formula	case	functional	remark	mean Bader charge of the O bonded to it (before the kick) [e]
reconstructed variant of F-bearing amorphous HfO2	recoil ejection of HfF from the surface, outward normal recoil of the whole HfF group, 2 Hf-O and 3 Hf-F bonds to the surface, Hf 1.90 Å below the highest atom, 1.19 nm² cell at 0 K	r2SCAN meta-GGA	a learned potential made the glass	-1.27